Computed values

H-covered 4H-SiC(0001) with bilayer steps, loss peak (mostly the Si-H stretch of SiH bonded to three C) in the infrared difference spectrum (after less before, reacting groups only, field normal to the surface, 20 cm-1 line width) of the step H* + H* → H2(g) (at an atom of a step's edge and the lower terrace's nearest (C-H and Si-H); with very narrow terraces), 2.6 nm² cell by r2SCAN+rVV10 (remark: the product may have lower forms) → ν̃_harm 2164 cm⁻¹
surface reaction cyclo[CCCH(O)CHCHCH](a) → CHCHCHCCCHO(a) on the Mo(110) facet by RPBE//rev-vdW-DF2 (remark: not checked against measurements) → ΔE_r (each adsorbed species calculated separately) -0.74 eV
InAl7N8 (Cm), Fe on In's site, an ordered alloy by r²SCAN → unpaired electron count at charge +1 4, unpaired electron count at charge 0 5, unpaired electron count at charge -1 4, on-site magnetic moment of Fe in the +1 charge state, integrated over the PAW sphere 3.36 Bohr magnetons, on-site magnetic moment of Fe in the 0 charge state, integrated over the PAW sphere 3.89 Bohr magnetons, on-site magnetic moment of Fe in the -1 charge state, integrated over the PAW sphere 3.40 Bohr magnetons
the gas-phase reaction Se(NEtMe)2 → Se(NHMe)(NEtMe) + C2H4 by CCSD(T)//PBE0-D3(BJ) (remark: not checked against measurements) → one-step enthalpic barrier at 298 K 264.1 kJ/mol
amorphous Si2N2O, reaction Si-N + NH3 → Si-NH2 + H-N of one molecule with one Si-N bond, at one 1.79 Å bond picked for a low transition state, with the attacked Si bonded to 4 N, and the leaving N to 3 Si at angles of 93° and 156° to the bond by r2SCAN+rVV10 (remark: this method missed its lab check on reaction energies; a learned potential made the glass) → reaction free energy (25 °C, 1 bar of each gas) -0.06 eV, reaction free energy (400 °C, 1 bar of each gas) 0.54 eV, reaction free energy (900 °C, 1 bar of each gas) 1.30 eV
gas-phase dissociative electron attachment e⁻ + InCl3(OMe2) → InCl3⁻ + Me2O by ωB97M-V//ωB97X-D3(BJ) (remark: not checked against measurements) → reaction threshold energy from thermochemistry at 0 K -1.38 eV
the gas-phase dissociation TaHF → TaF + H by r2SCAN-D4//ωB97X-D3(BJ) (remark: not checked against measurements; a ground state's spin is unsure) → 0 K bond dissociation energy 3.11 eV
neutral Rh atom interacting with a neutral Cd atom in vacuum, lowest-lying state found, central collision (b = 0), energy in the centre-of-mass frame by scalar-relativistic Hartree-Fock (remark: not checked against measurements) → minimum approach distance at an energy of 1 eV 2.323 Å, minimum approach distance at an energy of 3 eV 2.087 Å, minimum approach distance at an energy of 10 eV 1.796 Å, minimum approach distance at an energy of 30 eV 1.513 Å, minimum approach distance at an energy of 100 eV 1.206 Å, minimum approach distance at an energy of 300 eV 0.943 Å
gas-phase reaction cyclo[CH(SiH3)CHCHCHCH] → cyclo[C(SiH2)CHCHCHCH] + H2 by PBE0-D3(BJ) (remark: the same calculation in ωB97M-V missed its lab check on main-group barriers) → enthalpy barrier at 298 K for one step 291.0 kJ/mol, activation entropy ΔS‡ at 298 K, 1 bar, one step 6 J/(mol K)
neutral Ag atom interacting with a neutral Pb atom in vacuum, interaction energy as a fraction of the bare internuclear repulsion, lowest state identified by scalar-relativistic r2SCAN (remark: not checked against measurements) → screening function of the repulsive pair potential at 0.4 Å 0.0612, screening function of the repulsive pair potential at 0.45 Å 0.0482, screening function of the repulsive pair potential at 0.5 Å 0.0387, screening function of the repulsive pair potential at 0.6 Å 0.0261, screening function of the repulsive pair potential at 0.7 Å 0.0176, screening function of the repulsive pair potential at 0.8 Å 0.0120
initially bare InP(110), after adsorbing 6.1 HBr per nm², removal of one surface atom as InBr3(g), 1.47 nm² cell by rev-vdW-DF2//r2SCAN+rVV10 (remark: not checked against measurements; a rebuilt layer, which a real surface needn't reach; an upper bound) → removal energy at the easiest site found, with any ligands taken from the surface 1.59 eV
melt-quenched amorphous InGaZnO4 (quench rate 3 K/ps), O atom (bonded to 2 Ga and 1 Zn; to 1 In, 2 Ga and 1 Zn without the defect; 2.56 Å from the defect) at an O vacancy (charge +2; the missing O was bonded to 1 Ga and 2 Zn; nearest metals Ga at 2.0 Å, Zn at 2.1 Å, Zn at 2.7 Å, Ga at 3.1 Å and Ga at 3.1 Å) by LAK on r2SCAN geometries (remark: such values missed their lab check; a learned potential made the glass; the structure isn't a minimum in HSE06; includes a lasting rearrangement of the glass) → electric quadrupole coupling constant C_Q of the O-17 nucleus 5.83 MHz
H3O⁺-assisted cleavage of the In–O bond by HF in water for the In(OH)2(H2O)-OIn(OH)2(H2O) cluster model of In2O3, with 3 extra explicit solvent waters and 1 molar etchant (already assembled), an alternative to the lowest-lying pathway found, new ligand first attaches to the metal center by ωB97M-V/C-PCM//B3LYP-D4 (remark: this method missed its lab check; the metal has fewer neighbors than in many solids, so may react far more easily than its film; the metal may hold too few waters; ωB97M-V's barriers on metals are below measured ones; forms with a further bridge, which can be much lower, were left out) → ΔG‡(25 °C, largest rise from reactants or any earlier minimum) 82.5 kJ/mol
a free-standing (110) film of 4 cation layers cut from non-polar orthorhombic (Pbcn) Hf0.5Zr0.5O2, indexed on a 5.0 × 5.7 × 5.2 Å cell, Hf and Zr in alternate planes, bare by r2SCAN+rVV10 (remark: not checked against measurements) → mean cation–O bond length for 2-coordinate O at the surface 2.00 Å, mean net Bader charge of surface O coordinated to 2 metal atoms -1.25 e, mean cation–O bond length for 3-coordinate O at the surface 2.09 Å, mean net Bader charge of surface O coordinated to 3 metal atoms -1.35 e
gas-phase dissociative electron attachment e⁻ + Co(OMe) → Co⁻ + OCH3 by CCSD(T)//ωB97X-D3(BJ) (remark: not checked against measurements; a ground state's spin is unsure) → reaction threshold energy from thermochemistry at 0 K 2.16 eV
gas-phase dissociative electron attachment e⁻ + Ta(NtBu)Cl3 → Ta(NtBu)Cl2 + Cl⁻ by r2SCAN-D4//ωB97X-D3(BJ) (remark: not checked against measurements) → reaction threshold energy from thermochemistry at 0 K 1.40 eV
gaseous WOI2⁻, doublet, anion of: diiodooxotungsten by r2SCAN-D4//ωB97X-D3(BJ) → quartet-state electronic energy with respect to the doublet state 0.19 eV
α-quartz SiO2(0001) with 9.7 geminal silanols per nm², after replacing 9.7 OH per nm² by F, 1.44 nm² cell by r2SCAN+rVV10 → slab VBM vs. vacuum -9.31 eV, conduction band minimum of the slab relative to vacuum -2.77 eV
the gas-phase dissociation AlCl(NMe3) → AlCl + NMe3 by ωB97M-V//ωB97X-D3(BJ) (remark: not checked against measurements) → 0 K bond dissociation energy 0.59 eV
monoclinic hafnia (No. 14), missing Hf atom, energetically preferred configuration in each charge state by HSE (remark: a doubtful state; not checked against measurements) → lowest principal elastic dipole moment at charge -4 and E_F = E_v (positive sign: defect expands the lattice) 3.4 eV, elastic dipole tensor, middle principal component, q = -4, E_F at VBM, positive if the defect expands the lattice 9.4 eV, maximum eigenvalue of the elastic dipole tensor P_ij for q = -4 and E_F = E_VBM (positive = expansive) 23.5 eV
bare NiAl(110), surface Al atom (bonded to 6 Ni and 2 Al, and to F of the adsorbate; 0.2 Å above the adsorbate-free surface's top heavy atom) beside reacted CF3 (split into CF2 (on Ni) and F (on Al)), coverage 1.08 per nm² by r2SCAN ΔSCF on r2SCAN+rVV10 geometries (remark: its lab check passed, but had no case like this; its calibration, in a metal, may not carry over; other products may be lower) → Al 2p3/2 core-level binding energy relative to E_F (calibrated against one experimental peak) 72.79 eV
rhodium aluminide (No. 221), sheared along [-1-11] on (112), cell otherwise free to relax by RPBE → shear force per unit deformed area at 1.4% shear strain 1.15 GPa, shear force per unit deformed area at 3.5% shear strain 2.37 GPa, shear force per unit deformed area at 7% shear strain 3.67 GPa, shear force per unit deformed area at 10.5% shear strain 5.29 GPa, shear force per unit deformed area at 14% shear strain 6.78 GPa, shear force per unit deformed area at 17.5% shear strain 8.22 GPa
organosilicate glass (SiCOH) with one methyl group to three Si (modelled as Si30C10O55H30), reaction Si-CH3 + H2O → Si-OH + CH4 of one molecule with one Si-CH3 bond, mean over 3 typical bonds by PBE0-D3(BJ) on r2SCAN+rVV10 geometries (remark: the same calculation in r2SCAN+rVV10 missed its lab check on reaction energies; the glass is a bond-switching model) → ΔE_rxn (vs. free molecule + empty glass, by-product removed to the gas phase, negative = favourable) -1.01 eV
model native oxide of Mo: a-MoO3, 4.1 OH nm⁻², reaction butanal → butanal* (bound by its C and its O), surface cell area 1.46 nm² by r2SCAN+rVV10 (remark: one patch of a glass that a learned potential made) → transition-state Bader charge of the reacting Mo atom 2.77 e, transition-state Bader charge of the reacting C atom 0.91 e